Computed values

According to r²SCAN, a lead substitutional on indium (site 2 of 5) in In5AlAs6 [P1, No. 1] (1 out of 20) (remark: doubtful) has a substitution energy E_sub of 1.35 eV. According to PBEsol, a neutral oxygen vacancy in wurtzite CdO (36-atom host supercell, Cd-rich regime) has an energy of formation of 0.38 eV. As measured, Co (Fm-3m) has a mean surface energy of 2.282 J/m² (high temperature, near melting point). According to PBE, the (110) surface of face-centered cubic Co (t_film = 8.7 Å) has a surface energy of 2.47 J/m^2. At the SevenNet-l3i5 (machine-learned potential) level, the (100) surface of VS2 [P4_2/mnm, No. 136] (t_film = 17.0 Å) shows a surface energy of -0.04 J/m^2. According to PBEsol, the (100) surface of TaNbTe8 [P422, No. 89] (t_film = 6.5 Å) has a mean nearest-neighbor separation of 2.852 Å, a slab thickness d between the centres of the outermost atoms of 4.293 Å and a shortest interatomic distance d_min of 2.822 Å. Experiment gives PtAs2 (Pa-3) a band gap of 0.5 eV (ceramic, thermal gap, approximate, resistivity vs temperature). According to PBE, sperrylite (PtAs2) (remark: doubtful: the gap is so narrow that the bands may be crossed or inverted) has a calculated VBM–CBM gap of 0.08 eV. According to PBEsol, a lithium substitutional on zinc in Mg4CdZnO6 [P-3m1, No. 164] (1 out of 4) has a substitution energy E_sub of 0.42 eV. At the rev-vdW-DF2 level, a nanosheet of CdCl2-type CoCl2 (N = 2 layers) shows an E_vac − E_CBM of 6.28 eV.